DFT results

formula & system & theory & remark & r(W-H) [Å] & lower end of the W–W bond-length range [Å] & longest W–W bond length [Å] & substrate–adsorbate bond distance d(W–N) [Å] & substrate–adsorbate bond distance d(W–C) [Å] \\
\hline
W(110) (clean surface) & surface W atom (bonded to H and 10 W, and to N and C of the adsorbate; 0.1 Å above the adsorbate-free surface's top heavy atom) beside reacted Mo(NMe2)4 (split into C8H22MoN4 (on W) and 2 × H (on W)), θ = 0.88 nm⁻² & r²SCAN+rVV10 & other products may be lower & 2.06 & 2.76 & 3.23 & 2.12 & 2.34 \\